{"compound": "α-cristobalite SiO2(101) surface with 4.9 single silanol groups/nm²", "system": "reaction O-H* + Ge(OMe)4 → O-Ge(OMe)3* + MeOH (first ligand exchange), simulation cell of area 1.63 nm²", "method": "HSE06-D3(BJ)//r2SCAN+rVV10", "remark": "r2SCAN+rVV10 missed its lab check on barriers", "barrier height ΔE‡ referenced to the adsorbed reactant state [eV]": 0.93, "barrier height measured from the separated reactants [eV]": -0.27, "reverse barrier height measured from the adsorbed product state [eV]": 1.14}